Calculated properties

At the rev-vdW-DF2//r2SCAN+rVV10 level, the etch step (*N)2SiF2 + HCl(g) + NH3(g) → (*N)SiClF2 + *NH + NH3(g) (HCl breaking the Si-N back bond, with NH3 as the proton's relay; once the site has reacted with 1 HF; the site also has a dative bond to *NH2) on β-Si3N4(0001) (NH2: 6.0 nm⁻², NH: 6.0 nm⁻²) (simulation cell of 1.50 nm²) (remark: not checked against measurements; a proton is already shared or passed in the adsorbed state) shows a combined adsorption energy E_ads of both molecules in the pre-reaction complex (negative if favourable) of -1.59 eV. At the HSE06-D3(BJ)//r2SCAN+rVV10 with a CCSD(T) cluster correction level, the etch step (*O)3SiF + HF(g) + H2O(g) → (*O)2SiF2 + *OH + H2O(g) (HF breaking the Si-O back bond, with H2O as the proton's relay; biaxially strained by -4%) on α-cristobalite SiO2(101) slab terminated by 4.9 single Si–OH groups per nm² of surface (simulation cell of 1.50 nm²) (remark: not checked against measurements) shows a combined adsorption energy E_ads of both molecules in the pre-reaction complex (negative if favourable) of -1.10 eV, a ΔE_rxn with reactants and products at infinite separation of 0.31 eV and a ΔE_rxn from isolated reactants to adsorbed products (before desorption) of -0.01 eV.